With r2SCAN, we obtain for tetragonal Zr2TcIn (P4/mmm) an intraband plasma energy at the r2SCAN level of 2.58 eV, a line resistivity at 8 nm linewidth and 300 K (square cross-section, r2SCAN) of 64.5 μΩ·cm, a r2SCAN electron-phonon resistivity at 77 K in the Ziman approximation of 5.15 μΩ·cm, a phonon-limited temperature coefficient of resistivity α (r2SCAN, 300 K) of 0.361 % per K, a Drude mean free time of electrons at 300 K from the r2SCAN functional of 22.6 fs and a resistivity anisotropy ρ_max/ρ_min (r2SCAN) of 1.13.
Calculations on orthorhombic Li2AuBi (Cmcm) with r2SCAN yield a net magnetization of 0.00 μ_B/atom.
Experiment gives Na3VO4 (phase not stated) a formation enthalpy of -1763.5 kJ/mol (298 K). With r2SCAN, we obtain for Na3VO4 (R3c) a formation enthalpy of -2.31 eV per atom.
With r²SCAN+D4, we obtain for YTeBr (Pmmn) a net magnetization of 0.00 μ_B/atom.